Simulation summary

Calculations on an O atom (neighbours Zn at 1.94 Å (which has 4 O), Zn at 2.04 Å (4 O), In at 2.16 Å (5 O), In at 2.17 Å (6 O); 3.98 Å from the defect) at an O vacancy (charge 0; the missing O was bonded to 1 In, 1 Ga and 1 Zn; nearest metals Zn at 1.6 Å, Ga at 1.9 Å, In at 1.9 Å, Ga at 2.6 Å and Ga at 3.0 Å) in amorphous InGaZnO4 with LAK ΔSCF on r²SCAN geometries (remark: not checked against measurements; a learned potential made the glass) yield an O 1s core-level binding energy shift relative to the O average in the defect-free film of -0.82 eV.